| formula | symmetry | functional | result |
|---|---|---|---|
| MoCrNi$_{2}$ | I4/mmm | DFT (r2SCAN) | nearest neighbours (Mo–Cr) 2.55 Å; nearest neighbours (Ni–Ni) 2.55 Å |
| La$_{10}$Re$_{2}$Br$_{15}$ | P-1 | r2SCAN+rVV10 | nearest neighbours (La–Re) 2.53 Å; nearest neighbours (La–Br) 2.98 Å |
| CsKRe$_{2}$O$_{8}$ | R-3m | DFT (r2SCAN) | nearest neighbours (Re–O) 1.73 Å; nearest neighbours (K–O) 2.74 Å; nearest neighbours (Cs–O) 3.19 Å |
| La2IrSi | P21/m | DFT (r2SCAN) | nearest neighbours (Ir–Si) 2.44 Å; nearest neighbours (La–Ir) 2.87 Å |
| HfPdSi | P21/m | DFT (r2SCAN) | nearest neighbours (Pd–Si) 2.45 Å; nearest neighbours (Hf–Si) 2.71 Å |
| Sr2PdPt3Si4 | P-4m2 | DFT (r2SCAN) | nearest neighbours (Pt–Si) 2.47 Å; nearest neighbours (Pd–Si) 2.49 Å; nearest neighbours (Sr–Si) 3.25 Å |
| Ti$_{5}$WAl$_{2}$ | I4/mmm | DFT (r2SCAN) | nearest neighbours (Ti–Ti) 2.75 Å; nearest neighbours (Ti–W) 2.75 Å; nearest neighbours (Ti–Al) 2.79 Å |
| V$_{8}$Ir | I4/mmm | DFT (r2SCAN) | nearest neighbours (V–V) 2.53 Å; nearest neighbours (V–Ir) 2.61 Å |
| Sc3PdAu2In3 | P-62m | DFT (r2SCAN) | nearest neighbours (Pd–In) 2.71 Å; nearest neighbours (Au–In) 2.84 Å; nearest neighbours (Sc–Au) 2.94 Å |
| Ni$_{3}$Zn$_{2}$Ge | P-3m1 | DFT (r2SCAN) | nearest neighbours (Ni–Ge) 2.45 Å; nearest neighbours (Ni–Zn) 2.45 Å |
| Sr4AgN | P21/c | DFT (r2SCAN) | nearest neighbours (Sr–N) 2.42 Å; nearest neighbours (Sr–Ag) 3.29 Å |
| C21H14N2O3 | P-1 | r2SCAN+rVV10 | nearest neighbours (C–H) 1.08 Å; nearest neighbours (C–O) 1.22 Å; nearest neighbours (C–N) 1.29 Å; nearest neighbours (C–C) 1.38 Å |
| RbAg$_{2}$ZnF$_{5}$ | Immm | DFT (r2SCAN) | nearest neighbours (Zn–F) 2.00 Å; nearest neighbours (Ag–F) 2.37 Å; nearest neighbours (Rb–F) 2.94 Å |
| Sr$_{2}$CeThP$_{4}$ | P2/m | r2SCAN+rVV10 | nearest neighbours (Ce–P) 2.87 Å; nearest neighbours (Th–P) 2.91 Å; nearest neighbours (Sr–P) 3.10 Å |
| CuNiTe$_{2}$ | P-4m2 | r2SCAN+rVV10 | nearest neighbours (Cu–Te) 2.54 Å; nearest neighbours (Ni–Te) 2.54 Å |
| ScGaI$_{4}$ | C2/m | r2SCAN+rVV10 | nearest neighbours (Sc–I) 2.83 Å; nearest neighbours (Ga–I) 3.15 Å |
| YInVCl₆ | P3̄1c | r2SCAN+U+rVV10 | nearest neighbours (V–Cl) 2.50 Å; nearest neighbours (Y–Cl) 2.64 Å; nearest neighbours (In–Cl) 3.12 Å |
| Ra$_{3}$Si$_{6}$O$_{9}$N$_{4}$ | P3 | DFT (r2SCAN) | nearest neighbours (Si–O) 1.60 Å; nearest neighbours (Si–N) 1.74 Å; nearest neighbours (Ra–O) 2.76 Å |
| Sr$_{2}$NiF$_{7}$ | P2$_{1}$/c | r2SCAN+U | nearest neighbours (Ni–F) 1.79 Å; nearest neighbours (Sr–F) 2.34 Å |
| TiNb$_{2}$V$_{2}$B$_{6}$ | Cmmm | DFT (r2SCAN) | nearest neighbours (B–B) 1.76 Å; nearest neighbours (V–B) 2.25 Å; nearest neighbours (Nb–B) 2.35 Å; nearest neighbours (Ti–B) 2.38 Å |
| Sm$_{2}$RuGe$_{2}$ | C2/m | DFT (r2SCAN) | nearest neighbours (Ru–Ge) 2.45 Å; nearest neighbours (Sm–Ge) 2.96 Å |
| YRuSn | P-62m | DFT (r2SCAN) | nearest neighbours (Ru–Sn) 2.75 Å; nearest neighbours (Y–Ru) 2.99 Å |
| RbLuCdTe$_{3}$ | Cmcm | r2SCAN+rVV10 | nearest neighbours (Cd–Te) 2.78 Å; nearest neighbours (Lu–Te) 3.06 Å; nearest neighbours (Rb–Te) 3.66 Å |
| CuMg$_{2}$F$_{6}$ | Cmce | r2SCAN+U | nearest neighbours (Cu–F) 1.90 Å; nearest neighbours (Mg–F) 1.94 Å |
| La3BiPO | P21/m | r2SCAN+rVV10 | nearest neighbours (La–O) 2.34 Å; nearest neighbours (La–P) 2.92 Å; nearest neighbours (La–Bi) 3.30 Å |
| Sc$_{2}$PtSn$_{2}$ | C2/m | DFT (r2SCAN) | nearest neighbours (Pt–Sn) 2.65 Å; nearest neighbours (Sc–Pt) 2.85 Å |
| MnAuCl$_{4}$ | C2/c | r2SCAN+U+rVV10 | nearest neighbours (Au–Cl) 2.26 Å; nearest neighbours (Mn–Cl) 2.29 Å |
| C$_{5}$H$_{9}$AuBr$_{3}$N | Pnma | r2SCAN+rVV10 | nearest neighbours (H–C) 1.09 Å; nearest neighbours (N–C) 1.15 Å; nearest neighbours (Au–C) 1.96 Å; nearest neighbours (Au–Br) 2.42 Å |
| AgNiS$_{4}$ | P2/c | DFT (r2SCAN) | nearest neighbours (S–S) 2.07 Å; nearest neighbours (Ni–S) 2.18 Å; nearest neighbours (Ag–S) 2.53 Å |
| C4H10O6Zn | C2/c | r2SCAN+rVV10 | nearest neighbours (H–O) 0.99 Å; nearest neighbours (H–C) 1.09 Å; nearest neighbours (C–O) 1.26 Å; nearest neighbours (Zn–O) 1.99 Å |
| K$_{2}$HgZn$_{2}$Br$_{6}$ | P-1 | r2SCAN+rVV10 | nearest neighbours (Zn–Br) 2.35 Å; nearest neighbours (K–Br) 3.34 Å; nearest neighbours (K–Hg) 3.54 Å |
| ScMgAg | I4mm | DFT (r2SCAN) | nearest neighbours (Mg–Ag) 2.85 Å; nearest neighbours (Sc–Ag) 2.94 Å |